Calculations on Ba$_{9}$Ca$_{3}$La$_{4}$Sb$_{12}$ (barium calcium lanthanum antimonide) (R3, rhombohedral) (temperature: 300) with Boltzmann equation in PET-MAD, on a structure that the potential relaxed and DFT didn't yield a mean lattice thermal conductivity at 300 K by the Boltzmann equation in a learned potential of 0.72 W/(m K), a lattice thermal conductivity in its best direction at 300 K by the Boltzmann equation in a learned potential of 0.79 W/(m K), a lattice thermal conductivity in its worst direction at 300 K by the Boltzmann equation in a learned potential of 0.68 W/(m K), a ratio of the best direction's lattice thermal conductivity to the worst's at 300 K by the Boltzmann equation in a learned potential of 1.16, a mean lattice thermal conductivity with one isotope of each element at 300 K by the Boltzmann equation in a learned potential of 0.72 W/(m K) and a mean width of the phonons, as a share of their frequency, at 300 K by the Boltzmann equation in a learned potential of 2.2 %. With Boltzmann equation in PET-MAD, on a structure that the potential relaxed and DFT didn't, we obtain for In$_{2}$Se$_{3}$ (indium selenide) (P31m, trigonal) (temperature: 300) a mean lattice thermal conductivity at 300 K by the Boltzmann equation in a learned potential of 0.93 W/(m K), a lattice thermal conductivity in its best direction at 300 K by the Boltzmann equation in a learned potential of 1.00 W/(m K), a lattice thermal conductivity in its worst direction at 300 K by the Boltzmann equation in a learned potential of 0.80 W/(m K), a ratio of the best direction's lattice thermal conductivity to the worst's at 300 K by the Boltzmann equation in a learned potential of 1.24, a mean lattice thermal conductivity with one isotope of each element at 300 K by the Boltzmann equation in a learned potential of 0.94 W/(m K) and a mean width of the phonons, as a share of their frequency, at 300 K by the Boltzmann equation in a learned potential of 3.7 %. Measurements on In2Se3 (α) find a thermal conductivity of 1.05 W/(m K) (300 K). With Boltzmann equation in PET-MAD, on a structure that the potential relaxed and DFT didn't, we obtain for ZrIBr (P-6m2, hexagonal) (temperature: 300) a mean lattice thermal conductivity at 300 K by the Boltzmann equation in a learned potential of 9.47 W/(m K), a lattice thermal conductivity in its best direction at 300 K by the Boltzmann equation in a learned potential of 14.10 W/(m K), a lattice thermal conductivity in its worst direction at 300 K by the Boltzmann equation in a learned potential of 0.19 W/(m K), a ratio of the best direction's lattice thermal conductivity to the worst's at 300 K by the Boltzmann equation in a learned potential of 73.96, a mean lattice thermal conductivity with one isotope of each element at 300 K by the Boltzmann equation in a learned potential of 9.62 W/(m K) and a mean width of the phonons, as a share of their frequency, at 300 K by the Boltzmann equation in a learned potential of 1.1 %. With Boltzmann equation in PET-MAD, on a structure that the potential relaxed and DFT didn't, we obtain for K$_{2}$CdO$_{2}$ (potassium cadmium oxide) (Pbcn, orthorhombic) (temperature: 300) a mean lattice thermal conductivity at 300 K by the Boltzmann equation in a learned potential of 1.80 W/(m K), a lattice thermal conductivity in its best direction at 300 K by the Boltzmann equation in a learned potential of 2.39 W/(m K), a lattice thermal conductivity in its worst direction at 300 K by the Boltzmann equation in a learned potential of 1.19 W/(m K), a ratio of the best direction's lattice thermal conductivity to the worst's at 300 K by the Boltzmann equation in a learned potential of 2.00, a mean lattice thermal conductivity with one isotope of each element at 300 K by the Boltzmann equation in a learned potential of 1.81 W/(m K) and a mean width of the phonons, as a share of their frequency, at 300 K by the Boltzmann equation in a learned potential of 5.2 %. Calculations on BaAs$_{2}$O$_{6}$ (P-31m, trigonal) (temperature: 300) with Boltzmann equation in PET-MAD, on a structure that the potential relaxed and DFT didn't yield a mean lattice thermal conductivity at 300 K by the Boltzmann equation in a learned potential of 10.87 W/(m K), a lattice thermal conductivity in its best direction at 300 K by the Boltzmann equation in a learned potential of 13.69 W/(m K), a lattice thermal conductivity in its worst direction at 300 K by the Boltzmann equation in a learned potential of 5.24 W/(m K), a ratio of the best direction's lattice thermal conductivity to the worst's at 300 K by the Boltzmann equation in a learned potential of 2.61, a mean lattice thermal conductivity with one isotope of each element at 300 K by the Boltzmann equation in a learned potential of 10.93 W/(m K) and a mean width of the phonons, as a share of their frequency, at 300 K by the Boltzmann equation in a learned potential of 1.1 %. With Boltzmann equation in PET-MAD (on a structure that the potential relaxed and DFT didn't), we obtain for Na$_{2}$TlYO$_{4}$ (sodium thallium yttrium oxide) (P2/m, monoclinic) (temperature: 300) a mean lattice thermal conductivity at 300 K by the Boltzmann equation in a learned potential of 4.00 W/(m K), a lattice thermal conductivity in its best direction at 300 K by the Boltzmann equation in a learned potential of 5.60 W/(m K), a lattice thermal conductivity in its worst direction at 300 K by the Boltzmann equation in a learned potential of 2.40 W/(m K), a ratio of the best direction's lattice thermal conductivity to the worst's at 300 K by the Boltzmann equation in a learned potential of 2.31, a mean lattice thermal conductivity with one isotope of each element at 300 K by the Boltzmann equation in a learned potential of 4.00 W/(m K) and a mean width of the phonons, as a share of their frequency, at 300 K by the Boltzmann equation in a learned potential of 4.0 %. With Boltzmann equation in PET-MAD, on a structure that the potential relaxed and DFT didn't, we obtain for LiHgGaF$_{6}$ (lithium mercury gallium fluoride) (P-31c, trigonal) (temperature: 300) a mean lattice thermal conductivity at 300 K by the Boltzmann equation in a learned potential of 2.24 W/(m K), a lattice thermal conductivity in its best direction at 300 K by the Boltzmann equation in a learned potential of 2.30 W/(m K), a lattice thermal conductivity in its worst direction at 300 K by the Boltzmann equation in a learned potential of 2.21 W/(m K), a ratio of the best direction's lattice thermal conductivity to the worst's at 300 K by the Boltzmann equation in a learned potential of 1.04, a mean lattice thermal conductivity with one isotope of each element at 300 K by the Boltzmann equation in a learned potential of 2.24 W/(m K) and a mean width of the phonons, as a share of their frequency, at 300 K by the Boltzmann equation in a learned potential of 5.6 %. Calculations on Be$_{3}$Pt$_{2}$Se$_{5}$ (beryllium platinum selenide) (I-4m2, tetragonal) (temperature: 300) with Boltzmann equation in PET-MAD, on a structure that the potential relaxed and DFT didn't yield a mean lattice thermal conductivity at 300 K by the Boltzmann equation in a learned potential of 21.05 W/(m K), a lattice thermal conductivity in its best direction at 300 K by the Boltzmann equation in a learned potential of 27.67 W/(m K), a lattice thermal conductivity in its worst direction at 300 K by the Boltzmann equation in a learned potential of 7.82 W/(m K), a ratio of the best direction's lattice thermal conductivity to the worst's at 300 K by the Boltzmann equation in a learned potential of 3.54, a mean lattice thermal conductivity with one isotope of each element at 300 K by the Boltzmann equation in a learned potential of 24.10 W/(m K) and a mean width of the phonons, as a share of their frequency, at 300 K by the Boltzmann equation in a learned potential of 0.3 %. With Boltzmann equation in PET-OMat, on a structure that the potential relaxed and DFT didn't, we obtain for CeHgN2 (R-3m) (temperature: 300) a mean lattice thermal conductivity at 300 K by the Boltzmann equation in a learned potential of 14.57 W/(m K), a lattice thermal conductivity in its best direction at 300 K by the Boltzmann equation in a learned potential of 21.19 W/(m K), a lattice thermal conductivity in its worst direction at 300 K by the Boltzmann equation in a learned potential of 11.26 W/(m K), a ratio of the best direction's lattice thermal conductivity to the worst's at 300 K by the Boltzmann equation in a learned potential of 1.88, a mean lattice thermal conductivity with one isotope of each element at 300 K by the Boltzmann equation in a learned potential of 14.69 W/(m K) and a mean width of the phonons, as a share of their frequency, at 300 K by the Boltzmann equation in a learned potential of 2.8 %. With Boltzmann equation in PET-MAD, on a structure that the potential relaxed and DFT didn't, we obtain for LiCdInF$_{6}$ (lithium cadmium indium fluoride) (P-31c, trigonal) (temperature: 300) a mean lattice thermal conductivity at 300 K by the Boltzmann equation in a learned potential of 2.41 W/(m K), a lattice thermal conductivity in its best direction at 300 K by the Boltzmann equation in a learned potential of 2.91 W/(m K), a lattice thermal conductivity in its worst direction at 300 K by the Boltzmann equation in a learned potential of 2.16 W/(m K), a ratio of the best direction's lattice thermal conductivity to the worst's at 300 K by the Boltzmann equation in a learned potential of 1.35, a mean lattice thermal conductivity with one isotope of each element at 300 K by the Boltzmann equation in a learned potential of 2.42 W/(m K) and a mean width of the phonons, as a share of their frequency, at 300 K by the Boltzmann equation in a learned potential of 5.4 %. Calculations on Ca$_{3}$SeF$_{4}$ (P4/mmm, tetragonal) (temperature: 300) with Boltzmann equation in PET-MAD, on a structure that the potential relaxed and DFT didn't yield a mean lattice thermal conductivity at 300 K by the Boltzmann equation in a learned potential of 5.55 W/(m K), a lattice thermal conductivity in its best direction at 300 K by the Boltzmann equation in a learned potential of 6.59 W/(m K), a lattice thermal conductivity in its worst direction at 300 K by the Boltzmann equation in a learned potential of 3.48 W/(m K), a ratio of the best direction's lattice thermal conductivity to the worst's at 300 K by the Boltzmann equation in a learned potential of 1.90, a mean lattice thermal conductivity with one isotope of each element at 300 K by the Boltzmann equation in a learned potential of 5.63 W/(m K) and a mean width of the phonons, as a share of their frequency, at 300 K by the Boltzmann equation in a learned potential of 2.1 %. Calculations on BaICl (Pnma) (temperature: 300) with Boltzmann equation in PET-MAD, on a structure that the potential relaxed and DFT didn't yield a mean lattice thermal conductivity at 300 K by the Boltzmann equation in a learned potential of 1.17 W/(m K), a lattice thermal conductivity in its best direction at 300 K by the Boltzmann equation in a learned potential of 1.19 W/(m K), a lattice thermal conductivity in its worst direction at 300 K by the Boltzmann equation in a learned potential of 1.14 W/(m K), a ratio of the best direction's lattice thermal conductivity to the worst's at 300 K by the Boltzmann equation in a learned potential of 1.04, a mean lattice thermal conductivity with one isotope of each element at 300 K by the Boltzmann equation in a learned potential of 1.17 W/(m K) and a mean width of the phonons, as a share of their frequency, at 300 K by the Boltzmann equation in a learned potential of 3.0 %. Calculations on CsRbNaPO4 (P21/m) (temperature: 300) with Boltzmann equation in PET-MAD, on a structure that the potential relaxed and DFT didn't yield a mean lattice thermal conductivity at 300 K by the Boltzmann equation in a learned potential of 0.75 W/(m K), a lattice thermal conductivity in its best direction at 300 K by the Boltzmann equation in a learned potential of 0.84 W/(m K), a lattice thermal conductivity in its worst direction at 300 K by the Boltzmann equation in a learned potential of 0.63 W/(m K), a ratio of the best direction's lattice thermal conductivity to the worst's at 300 K by the Boltzmann equation in a learned potential of 1.33, a mean lattice thermal conductivity with one isotope of each element at 300 K by the Boltzmann equation in a learned potential of 0.75 W/(m K) and a mean width of the phonons, as a share of their frequency, at 300 K by the Boltzmann equation in a learned potential of 7.3 %. With Boltzmann equation in PET-MAD, on a structure that the potential relaxed and DFT didn't, we obtain for SrZnSbF (P4/nmm) (temperature: 300) a mean lattice thermal conductivity at 300 K by the Boltzmann equation in a learned potential of 2.58 W/(m K), a lattice thermal conductivity in its best direction at 300 K by the Boltzmann equation in a learned potential of 2.94 W/(m K), a lattice thermal conductivity in its worst direction at 300 K by the Boltzmann equation in a learned potential of 1.85 W/(m K), a ratio of the best direction's lattice thermal conductivity to the worst's at 300 K by the Boltzmann equation in a learned potential of 1.59, a mean lattice thermal conductivity with one isotope of each element at 300 K by the Boltzmann equation in a learned potential of 2.59 W/(m K) and a mean width of the phonons, as a share of their frequency, at 300 K by the Boltzmann equation in a learned potential of 3.1 %. With Boltzmann equation in PET-MAD (on a structure that the potential relaxed and DFT didn't), we obtain for Na$_{2}$PtO$_{3}$ (sodium platinum oxide) (C2/m, monoclinic) (temperature: 300) a mean lattice thermal conductivity at 300 K by the Boltzmann equation in a learned potential of 10.70 W/(m K), a lattice thermal conductivity in its best direction at 300 K by the Boltzmann equation in a learned potential of 15.10 W/(m K), a lattice thermal conductivity in its worst direction at 300 K by the Boltzmann equation in a learned potential of 5.30 W/(m K), a ratio of the best direction's lattice thermal conductivity to the worst's at 300 K by the Boltzmann equation in a learned potential of 2.85, a mean lattice thermal conductivity with one isotope of each element at 300 K by the Boltzmann equation in a learned potential of 10.80 W/(m K) and a mean width of the phonons, as a share of their frequency, at 300 K by the Boltzmann equation in a learned potential of 1.1 %. With Boltzmann equation in PET-MAD, on a structure that the potential relaxed and DFT didn't, we obtain for ScThF$_{7}$ (scandium thorium fluoride) (Cmme, orthorhombic) (temperature: 300) a mean lattice thermal conductivity at 300 K by the Boltzmann equation in a learned potential of 3.37 W/(m K), a lattice thermal conductivity in its best direction at 300 K by the Boltzmann equation in a learned potential of 4.74 W/(m K), a lattice thermal conductivity in its worst direction at 300 K by the Boltzmann equation in a learned potential of 2.67 W/(m K), a ratio of the best direction's lattice thermal conductivity to the worst's at 300 K by the Boltzmann equation in a learned potential of 1.78, a mean lattice thermal conductivity with one isotope of each element at 300 K by the Boltzmann equation in a learned potential of 3.37 W/(m K) and a mean width of the phonons, as a share of their frequency, at 300 K by the Boltzmann equation in a learned potential of 4.7 %. Calculations on LuSCl (Pmmn) (temperature: 300) with Boltzmann equation in PET-MAD, on a structure that the potential relaxed and DFT didn't yield a mean lattice thermal conductivity at 300 K by the Boltzmann equation in a learned potential of 6.52 W/(m K), a lattice thermal conductivity in its best direction at 300 K by the Boltzmann equation in a learned potential of 10.98 W/(m K), a lattice thermal conductivity in its worst direction at 300 K by the Boltzmann equation in a learned potential of 0.66 W/(m K), a ratio of the best direction's lattice thermal conductivity to the worst's at 300 K by the Boltzmann equation in a learned potential of 16.55, a mean lattice thermal conductivity with one isotope of each element at 300 K by the Boltzmann equation in a learned potential of 6.59 W/(m K) and a mean width of the phonons, as a share of their frequency, at 300 K by the Boltzmann equation in a learned potential of 1.5 %. With Boltzmann equation in PET-MAD, on a structure that the potential relaxed and DFT didn't, we obtain for Ba$_{2}$CN$_{2}$Br$_{2}$ (C2/m, monoclinic) (temperature: 300) a mean lattice thermal conductivity at 300 K by the Boltzmann equation in a learned potential of 2.43 W/(m K), a lattice thermal conductivity in its best direction at 300 K by the Boltzmann equation in a learned potential of 3.18 W/(m K), a lattice thermal conductivity in its worst direction at 300 K by the Boltzmann equation in a learned potential of 2.01 W/(m K), a ratio of the best direction's lattice thermal conductivity to the worst's at 300 K by the Boltzmann equation in a learned potential of 1.58, a mean lattice thermal conductivity with one isotope of each element at 300 K by the Boltzmann equation in a learned potential of 2.44 W/(m K) and a mean width of the phonons, as a share of their frequency, at 300 K by the Boltzmann equation in a learned potential of 4.0 %. Calculations on Na2SrZnSb2 (Pmc21) (temperature: 300) with Boltzmann equation in PET-MAD, on a structure that the potential relaxed and DFT didn't yield a mean lattice thermal conductivity at 300 K by the Boltzmann equation in a learned potential of 0.63 W/(m K), a lattice thermal conductivity in its best direction at 300 K by the Boltzmann equation in a learned potential of 0.86 W/(m K), a lattice thermal conductivity in its worst direction at 300 K by the Boltzmann equation in a learned potential of 0.41 W/(m K), a ratio of the best direction's lattice thermal conductivity to the worst's at 300 K by the Boltzmann equation in a learned potential of 2.10, a mean lattice thermal conductivity with one isotope of each element at 300 K by the Boltzmann equation in a learned potential of 0.63 W/(m K) and a mean width of the phonons, as a share of their frequency, at 300 K by the Boltzmann equation in a learned potential of 4.9 %. With Boltzmann equation in PET-MAD, on a structure that the potential relaxed and DFT didn't, we obtain for CdBi$_{2}$S$_{3}$Cl$_{2}$ (C2/m, monoclinic) (temperature: 300) a mean lattice thermal conductivity at 300 K by the Boltzmann equation in a learned potential of 1.07 W/(m K), a lattice thermal conductivity in its best direction at 300 K by the Boltzmann equation in a learned potential of 1.66 W/(m K), a lattice thermal conductivity in its worst direction at 300 K by the Boltzmann equation in a learned potential of 0.54 W/(m K), a ratio of the best direction's lattice thermal conductivity to the worst's at 300 K by the Boltzmann equation in a learned potential of 3.06, a mean lattice thermal conductivity with one isotope of each element at 300 K by the Boltzmann equation in a learned potential of 1.08 W/(m K) and a mean width of the phonons, as a share of their frequency, at 300 K by the Boltzmann equation in a learned potential of 7.4 %. With Boltzmann equation in PET-MAD, on a structure that the potential relaxed and DFT didn't, we obtain for YLaGeI$_{2}$ (P3m1, trigonal) (temperature: 300) a mean lattice thermal conductivity at 300 K by the Boltzmann equation in a learned potential of 2.84 W/(m K), a lattice thermal conductivity in its best direction at 300 K by the Boltzmann equation in a learned potential of 4.16 W/(m K), a lattice thermal conductivity in its worst direction at 300 K by the Boltzmann equation in a learned potential of 0.20 W/(m K), a ratio of the best direction's lattice thermal conductivity to the worst's at 300 K by the Boltzmann equation in a learned potential of 20.57, a mean lattice thermal conductivity with one isotope of each element at 300 K by the Boltzmann equation in a learned potential of 2.85 W/(m K) and a mean width of the phonons, as a share of their frequency, at 300 K by the Boltzmann equation in a learned potential of 1.5 %. Calculations on SrAl$_{2}$Sb$_{2}$ (strontium aluminum antimonide) (R-3m, rhombohedral) (temperature: 300, grain: 50) with Boltzmann equation in PET-MAD, on a structure that the potential relaxed and DFT didn't yield a mean lattice thermal conductivity at 300 K by the Boltzmann equation in a learned potential of 7.99 W/(m K), a lattice thermal conductivity in its best direction at 300 K by the Boltzmann equation in a learned potential of 8.90 W/(m K), a lattice thermal conductivity in its worst direction at 300 K by the Boltzmann equation in a learned potential of 6.17 W/(m K), a ratio of the best direction's lattice thermal conductivity to the worst's at 300 K by the Boltzmann equation in a learned potential of 1.44, a mean lattice thermal conductivity with one isotope of each element at 300 K by the Boltzmann equation in a learned potential of 8.06 W/(m K) and a mean width of the phonons, as a share of their frequency, at 300 K by the Boltzmann equation in a learned potential of 0.9 %. Calculations on Nd$_{4}$Hf$_{3}$O$_{12}$ (neodymium hafnium oxide) (P-1, triclinic) (temperature: 300) with Boltzmann equation in PET-OMat, on a structure that the potential relaxed and DFT didn't yield a mean lattice thermal conductivity at 300 K by the Boltzmann equation in a learned potential of 4.76 W/(m K), a lattice thermal conductivity in its best direction at 300 K by the Boltzmann equation in a learned potential of 5.47 W/(m K), a lattice thermal conductivity in its worst direction at 300 K by the Boltzmann equation in a learned potential of 3.99 W/(m K), a ratio of the best direction's lattice thermal conductivity to the worst's at 300 K by the Boltzmann equation in a learned potential of 1.37, a mean lattice thermal conductivity with one isotope of each element at 300 K by the Boltzmann equation in a learned potential of 4.78 W/(m K) and a mean width of the phonons, as a share of their frequency, at 300 K by the Boltzmann equation in a learned potential of 2.4 %. With Boltzmann equation in PET-MAD (on a structure that the potential relaxed and DFT didn't), we obtain for BaGeB$_{2}$O$_{6}$ (R-3, rhombohedral) (temperature: 300) a mean lattice thermal conductivity at 300 K by the Boltzmann equation in a learned potential of 5.20 W/(m K), a lattice thermal conductivity in its best direction at 300 K by the Boltzmann equation in a learned potential of 5.80 W/(m K), a lattice thermal conductivity in its worst direction at 300 K by the Boltzmann equation in a learned potential of 4.00 W/(m K), a ratio of the best direction's lattice thermal conductivity to the worst's at 300 K by the Boltzmann equation in a learned potential of 1.46, a mean lattice thermal conductivity with one isotope of each element at 300 K by the Boltzmann equation in a learned potential of 5.20 W/(m K) and a mean width of the phonons, as a share of their frequency, at 300 K by the Boltzmann equation in a learned potential of 1.9 %.